Calculated properties

formula & symmetry & system & method & remark & result \\
\hline
C15 NbCr$_{2}$ & #227 & +1.6% [001] uniaxial strain & PET-OMat-S (machine-learned potential) & - & energy relative to the unstrained cell 1.661 meV/atom; uniaxial stress, positive in tension 2.441 GPa \\
Zr$_{2}$TaSiC$_{4}$ & #156 & (11$\bar{2}$0) biaxial strain, ε$_{∥}$ = +3%, ε$_{⊥}$ = 0 & MACE-MPA-0 (machine-learned potential) & - & energy relative to the unstrained cell 28.13 meV/atom; mean in-plane stress, positive in tension 9.710 GPa \\
AcSBr & #129 & -1.2% [001] uniaxial strain & DFT (r2SCAN) & - & energy relative to the unstrained cell 1.132 meV/atom; uniaxial stress, positive in tension -0.944 GPa \\
Ca$_{2}$Mg$_{2}$Au$_{4}$AlGa & #21 & (010) biaxial strain, ε$_{∥}$ = -4.5%, ε$_{⊥}$ = 0 & DFT (r2SCAN) & - & energy relative to the unstrained cell 43.28 meV/atom; mean in-plane stress, positive in tension -8.190 GPa \\
BaSr$_{2}$CaO$_{4}$ & #65 & -2.4% biaxial strain parallel to (001) & DFT (r2SCAN) & - & energy relative to the unstrained cell 11.61 meV/atom; mean in-plane stress, positive in tension -4.614 GPa \\
3R-WS2 & R3m & +2.4% uniaxial strain along [1-100] & DFT (LDA) & - & energy relative to the unstrained cell 7.153 meV/atom; uniaxial stress, positive in tension 5.558 GPa \\
MgBeCd$_{4}$Se$_{2}$Te$_{4}$ & #5 & +1% [010] uniaxial strain & PET-MAD-S 1.6 (machine-learned potential) & - & energy relative to the unstrained cell 0.283 meV/atom; uniaxial stress, positive in tension 0.300 GPa \\
Y$_{3}$As$_{2}$Bi & #164 & (0001) biaxial strain, ε$_{∥}$ = +1.6%, ε$_{⊥}$ = 0 & PET-OMat-S (machine-learned potential) & - & energy relative to the unstrained cell 6.051 meV/atom; mean in-plane stress, positive in tension 2.192 GPa \\
CaBi$_{2}$HfO$_{6}$ & #146 & -1.2% biaxial strain parallel to (0001) & MACE-MPA-0 (machine-learned potential) & - & energy relative to the unstrained cell 3.147 meV/atom; mean in-plane stress, positive in tension -2.766 GPa \\
HfNb2N & P4/nmm & +3% biaxial strain in the (001) plane, other dimensions held & PET-MAD-S 1.6 (machine-learned potential) & - & energy relative to the unstrained cell 28.98 meV/atom; mean in-plane stress, positive in tension 9.597 GPa \\
Rh2O3(II)-type In$_{2}$O$_{3}$ & - & -0.75% [010] uniaxial strain & DFT (r2SCAN) & - & energy relative to the unstrained cell 0.463 meV/atom; uniaxial stress, positive in tension -1.595 GPa \\
Al3GaP2As2 & Amm2 & -1.6% uniaxial strain along [100] & r2SCAN-L & - & energy relative to the unstrained cell 2.732 meV/atom; uniaxial stress, positive in tension -2.150 GPa \\
orthorhombic ZnSiN$_{2}$ & - & (001) biaxial strain, ε$_{∥}$ = +1%, ε$_{⊥}$ = 0 & DFT (PBEsol) & - & energy relative to the unstrained cell 3.192 meV/atom; mean in-plane stress, positive in tension 4.880 GPa \\
In5P4Sb & I-4m2 & -1% biaxial strain in the (001) plane & DFT (r2SCAN) & - & energy relative to the unstrained cell 1.497 meV/atom; mean in-plane stress, positive in tension -0.882 GPa \\
PtPdSe$_{4}$ & #14 & +1.5% biaxial strain parallel to (001) & optB88-vdW & - & energy relative to the unstrained cell 3.809 meV/atom; mean in-plane stress, positive in tension 1.375 GPa \\
SnGe & #187 & -1.5% [0001] uniaxial strain & GFN1-xTB (tight binding) & - & energy relative to the unstrained cell 1.749 meV/atom; uniaxial stress, positive in tension -1.319 GPa \\
Ge$_{3}$Si & #51 & -1.5% biaxial strain parallel to (010) & DFT (r2SCAN) & - & energy relative to the unstrained cell 5.871 meV/atom; mean in-plane stress, positive in tension -2.898 GPa \\
YScAlN$_{3}$ & #156 & -0.8% [1$\bar{1}$00] uniaxial strain & N12 & - & energy relative to the unstrained cell 0.672 meV/atom; uniaxial stress, positive in tension -2.348 GPa \\
RbAg$_{2}$AuS$_{2}$ & #12 & -0.8% biaxial strain parallel to (010) & optB88-vdW & doubtful: it relaxed to a cell whose proportions differ from the given one's by over 8% & energy relative to the unstrained cell 0.332 meV/atom; mean in-plane stress, positive in tension -0.229 GPa \\
Hf$_{4}$SnPbAs$_{6}$ & #121 & -0.8% biaxial strain parallel to (100) & hybrid DFT (HSE06) & - & energy relative to the unstrained cell 2.218 meV/atom; mean in-plane stress, positive in tension -2.266 GPa \\
Y$_{2}$AlN$_{3}$ & #71 & (010) biaxial strain, ε$_{∥}$ = +2.4%, ε$_{⊥}$ = 0 & DFT (PBEsol) & - & energy relative to the unstrained cell 18.98 meV/atom; mean in-plane stress, positive in tension 9.440 GPa \\
O1-NiO$_{2}$ & #164 & -0.8% [1$\bar{1}$00] uniaxial strain & rVV10 & doubtful: it relaxed to a cell whose proportions differ from the given one's by over 8% & energy relative to the unstrained cell 0.636 meV/atom; uniaxial stress, positive in tension -2.424 GPa \\
B2NP & Pmc21 & +3.6% biaxial strain in the (001) plane & PET-OMat-S (machine-learned potential) & - & energy relative to the unstrained cell 37.35 meV/atom; mean in-plane stress, positive in tension 17.66 GPa \\
MnAl$_{5}$ & #189 & +1% biaxial strain parallel to (0001) & PET-OMat-S (machine-learned potential) & - & energy relative to the unstrained cell 1.551 meV/atom; mean in-plane stress, positive in tension 1.648 GPa \\